Calculations on Lu2CrMn3 (Cmcm) with PBE yield a net moment of 0.00 μB/atom. Calculations on VSnS4 (P3m1) with r²SCAN yield a net moment of 0.17 μB/atom. With r²SCAN, we obtain for CsK2MnF6 (I4/mmm) a net moment of 0.40 μB/atom. Calculations on Co3Ni4Cu3 (P3m1) (+2% biaxial strain in the (0001) plane, other dimensions held) with r²SCAN yield a net moment of 0.80 μB/atom.